compound & symmetry & case & method & remark & result \\
\hline
Fe3Co2Sn3 & R3m & at 3 GPa & optPBE-vdW & - & total magnetic moment per atom 0.8 μ_B/atom \\
Ti5MoCu2 intermetallic & #139 & - & OFR2 & - & DOS within ~0.2 eV of EF 1.344 states/eV per atom \\
lead ruthenium sulfide PbRu2S6 & #162 & - & r2SCAN+SOC & - & mean atomic volume 19 Å^3/atom \\
yttrium indium sulfide Y3InS6 & #36 & uniaxial strain ε = -1.5% along [100] & r²SCAN & - & mean atomic volume 23 Å^3/atom \\
calcium zinc oxide Ca4ZnO5 & #79 & biaxially strained by +1.5% in the (001) plane & HSE06+BSE & - & refractive index at 589 nm including excitonic effects 2.064 \\
Ti4AlC2O & P-6m2 & on the lattice of Ti4GaC2O & MACE-MPA-0 (machine-learned potential) & - & stiffness matrix element C44 71.03 GPa; Poisson's ratio from the Hill-averaged bulk and shear moduli 0.257; polycrystalline longitudinal sound velocity 7.759 km s⁻¹; speed of sound (shear waves, polycrystal) 4.438 km s⁻¹; Debye temperature derived from elastic moduli 643.8 K \\
cesium indium chromium bromide Cs2InCrBr6 & #225 & - & r²SCAN & not the ground state & effective mass of electrons 0.47 m0 \\
Ba2PbAl intermetallic & #160 & - & GGA-PBEsol & - & formation enthalpy -0.3 eV per atom \\
manganese hydride MnH2 & #139 & at 15 GPa & GGA-PBEsol & not the ground state & DOS within ~0.4 eV of EF 0.807 states/eV per atom; largest local magnetic moment (spin contribution) 0.000 Bohr magnetons \\
Ta6PtAl & Pm-3 & - & v2-sregTM & - & DOS within ~0.2 eV of EF 1.190 states/eV per atom \\
ZnMnAsO & #129 & UUDD spin arrangement & GGA-PBEsol & - & total magnetic moment per atom 0.0 μ_B/atom \\
indium gallium sulfide InGaS3 & #36 & uniaxial strain ε = -1% along [001] & r2SCAN+D3(BJ) & - & maximum first-shell In–neighbour separation r_max 2.671 Å; ⟨ε⊥⟩ 0.233 % \\
orthorhombic BaCu2Se2 & - & +2.4% (001) biaxial strain, out-of-plane dimension fixed & r²SCAN & - & mean nearest-neighbor separation 2.638 Å; distance from copper to the closest atom in its first coordination shell 2.489 Å; maximum first-shell Cu–neighbour separation r_max 2.825 Å \\
HgInAsSe & #160 & - & r²SCAN & - & formation enthalpy -0.3 eV per atom \\
C28H16S2 & #14 & at 4.5 GPa & rVV10 & - & minimum optical phonon frequency ω_min at the Γ point (imaginary modes negative) 31.04 cm-1 \\
Tl2HfCl4Br2 & #12 & - & r²SCAN & - & hole eff. mass (directional harmonic avg.) 1.429 m0 \\
tantalum iridium phosphide Ta4Ir5P5 & #82 & at 6 GPa & r2SCAN-L & - & calculated minimum direct energy gap 1.167 eV \\
Ta2Pd2GeSi & #26 & - & vdW-DF3-opt1 & - & formation enthalpy -0.5 eV per atom \\
Ti2W2Co2NiPt & #65 & +1% (001) biaxial strain, out-of-plane dimension fixed & r²SCAN & - & DOS within ~0.2 eV of EF 0.907 states/eV per atom; ΔE vs. the undeformed cell 4.019 meV/atom; avg. in-plane stress (+ = tension) 5.014 GPa \\
CoNiCu4Al4 intermetallic & #8 & uniaxial strain ε = -1% along [001] & GGA-PBEsol & - & DOS within ~0.2 eV of EF 0.548 states/eV per atom; ΔE vs. the undeformed cell 0.579 meV/atom; uniaxial normal stress (compression negative) -1.246 GPa \\
Ni2SSe & #115 & in the Pt2SSe lattice & PBEsol+SOC & - & DOS within ~0.2 eV of EF 0.971 states/eV per atom; maximum absolute m_orb over all atomic sites 0.021 Bohr magnetons \\
Na2Mn3Cl8 & R-3m & spins 120° order & HSE06 & - & calculated minimum direct energy gap 5.235 eV; largest local magnetic moment (spin contribution) 4.561 Bohr magnetons; energy difference ΔE with respect to the FM-initialised solution -2.611 meV per Mn atom \\
indium gallium aluminum arsenide In4GaAlAs6 & #8 & biaxially strained by -0.8% in the (001) plane & r²SCAN & - & maximum first-shell In–neighbour separation r_max 2.629 Å; strain perpendicular to the (001) plane 0.515 % \\
Hf4Ru5Zn intermetallic & #123 & at 5 GPa & GGA-PBEsol & - & DOS within ~0.2 eV of EF 0.351 states/eV per atom \\
Na2H16SO12 & P-1 & +1.5% biaxial strain in the (001) plane & r2SCAN+D3(BJ) & - & effective mass of electrons 0.52 m0 \\
lead vanadium sulfide PbVS3 & #36 & alternating spin-up and spin-down (001) planes & PBEsol+SOC & - & largest local magnetic moment (spin contribution) 0.686 Bohr magnetons; maximum absolute m_orb over all atomic sites 0.009 Bohr magnetons; total energy referenced to the ferromagnetically initialised calculation 14.81 meV per V atom \\
calcium titanium aluminum oxide Ca3TiAl2O9 & #164 & - & GAM & - & mean atomic volume 11 Å^3/atom \\
Hf2TaMn3 & R-3m & - & optB86b-vdW & - & formation enthalpy -0.2 eV per atom \\
BaSrZn6In intermetallic & #164 & P-3m1 atomic arrangement with 100% mixed pairs & r2SCAN+SOC & doubtful: it includes the strain energy of another functional's geometry & total energy with respect to the P3m1-ordered phase 0.951 meV/atom \\
Cd5SSe3Te & #107 & - & GGA-PBEsol & - & formation enthalpy -0.4 eV per atom \\
CBrN & Pmmn & +1.6% biaxial strain in the (010) plane & HLE17 & - & calculated minimum direct energy gap 5.617 eV \\
Nb3Ir intermetallic & #223 & - & LDA & - & DOS within ~0.2 eV of EF 0.692 states/eV per atom \\